When tetragonal CaRh4Ge2 (P42/mnm) is calculated with r²SCAN, the lightness (L*) is 82, the a* is -2, the CIELAB b* is 0.00 and the C* is 2.
We ran r²SCAN shifted to the HSE06 gap on monoclinic Na4PdIn3O8 (C2/m) and found that its RI at 589 nm (close to the ab-plane normal) is 2.02, its n (E ∥ b, λ = 589 nm) is 2.19 and its refractive index n at 7° from [100] (λ = 589 nm) is 2.34.
When HgGeSe (P3m1) is calculated with r²SCAN+rVV10, the bulk modulus divided by modulus of rigidity is 3.51, the longitudinal elastic wave velocity (vl) is 2.10 km/s, the shear sound velocity is 0.96 km/s, the mean sound speed is 1.08 km/s, the characteristic Debye temperature Θ is 106 K and the κph,min is 0.25 W/(m K).
We ran r²SCAN on tetragonal Y4HfP5 (I4/mmm) and found that its Y 4d electron count per atom (filled states) is 2.0, its Hf 5d electron count per atom (filled states) is 2.8, its P 3p electron count per atom (filled states) is 4.0 and its barycentre of the filled part of the P 3p band referenced to the Fermi energy is -3.02 eV.
When orthorhombic V2IrGa (Immm) is calculated with r²SCAN, the N(EF) with SOC is 0.46 per eV per atom.
When cubic Sr3Pd20P6 (Fm-3m) is calculated with r²SCAN, the modulus of rigidity (G) is 37.1 GPa, the E is 103 GPa, the Poisson's ratio ν is 0.38, the mass per unit volume is 9.19 g/cc, the incompressibility K is 143 GPa and the elastic anisotropy index Aᵁ is 0.32.
When tetragonal ThTiO4 (I41/amd) is calculated with r²SCAN, the me* is 2.00 m0.
When orthorhombic K2AgCdBr5 (Cmc21) is calculated with r²SCAN+rVV10, the calculated E_gap is 2.61 eV.
We ran r²SCAN on tetragonal MgCrIr4Ga2 (P4/mmm) and found that its average Bader volume of Mg is 4.6 Å³, its average Bader volume of Cr is 8.8 Å³, its average Bader volume of Ir is 19.3 Å³ and its average Bader volume of Ga is 10.2 Å³.
When tetragonal Mn2Fe2IrPtAl2 (P-4m2) is calculated with r²SCAN, the Ir magnetic moment is -0.03 Bohr magnetons and the Pt magnetic moment is 0.05 Bohr magnetons.
We ran r²SCAN+rVV10 on Er2PoS2 (Immm) and found that its ΔHf is -2.03 eV/atom.
When MoRh4Pt2 (P1) is calculated with r²SCAN, the volume per atom is 14.4 A^3/atom.
We ran r²SCAN on hexagonal PtIn3Ga3Ge2 (P-62m) and found that its 4p-projected local density of states at the Fermi level per eV per germanium atom is 0.35.
We ran r²SCAN on monoclinic Ca2BiIrO6 (P21/c) and found that its volume per atom is 13.2 A^3/atom.
When monoclinic Tl2Pt5S6 (P21/c) is calculated with r²SCAN, the energy spacing of the two uppermost valence bands is 0.00 eV.
We ran r²SCAN+rVV10 on monoclinic C14H16MnN2O6 (P21/c) and found that its elastic stiffness C44 is 7.0 GPa, its elastic stiffness C55 is 12.0 GPa, its elastic stiffness C66 is 7.6 GPa, its elastic stiffness C15 is 13.5 GPa, its elastic stiffness C25 is 3.8 GPa and its elastic stiffness C35 is 7.0 GPa.